- free-standing (001) slab of antipolar orthorhombic (Pbca) ZrO2 with 6 cation layers, Y one cation layer below the outermost, 2 Y-for-Zr substitution and 1 missing O per 53 Å² cell, nothing adsorbed, axes of the 10.1 × 5.3 × 5.1 Å cell: LDA on r2SCAN+rVV10 geometries (remark: not checked against measurements) ΔE_sol (host + bixbyite Y2O3 → doped host + monoclinic ZrO2) -0.287 eV per Y, dopant-induced shift in the vacuum-level step ΔE_vac (dopant side minus far side) 1.02 eV
- a free-standing (-111) film of 6 cation layers cut from monoclinic (P21/c) HfO2, with 2 H2O taken up on each face, doped with 2 Y for Hf and 1 O vacancy per 44 Å² cell, dopants in the outermost cation layer: r2SCAN+rVV10 (remark: not checked against measurements; includes a lasting rearrangement of the host) ΔE_sol (host + bixbyite Y2O3 → doped host + monoclinic HfO2) -0.174 eV per Y